Simulation summary

Ca₅Pd₄Rh (space group P4/mmm)
functional: SevenNet-l3i5 (machine-learned potential)
remark: without LO-TO splitting
maximum zone-center phonon frequency (no LO-TO splitting): 211 1/cm

Co8N (space group Fm-3m)
functional: DFT (PBEsol)
remark: without LO-TO splitting
maximum zone-center phonon frequency (no LO-TO splitting): 608 1/cm

In₂Sc₃Te₆ (space group C2/m)
functional: PET-OMat-S (machine-learned potential)
remark: without LO-TO splitting
maximum zone-center phonon frequency (no LO-TO splitting): 233 1/cm

CaPt₂ScTi (space group I-4m2)
functional: SevenNet-0 (machine-learned potential)
remark: without LO-TO splitting
maximum zone-center phonon frequency (no LO-TO splitting): 225 1/cm

Ag₅Se₆Sn (space group C2/m)
functional: PET-OMat-S (machine-learned potential)
remark: without LO-TO splitting
maximum zone-center phonon frequency (no LO-TO splitting): 182 1/cm

MgYHgTl (space group F-43m)
functional: DFT (PBEsol)
remark: without LO-TO splitting
maximum zone-center phonon frequency (no LO-TO splitting): 173 1/cm

AsBiSe₃ (space group R3m)
functional: vdW-DF-C09
remark: without LO-TO splitting
maximum zone-center phonon frequency (no LO-TO splitting): 214 1/cm

Br₂LiRb (space group Immm)
functional: PET-OMAD-S (machine-learned potential)
remark: without LO-TO splitting
maximum zone-center phonon frequency (no LO-TO splitting): 369 1/cm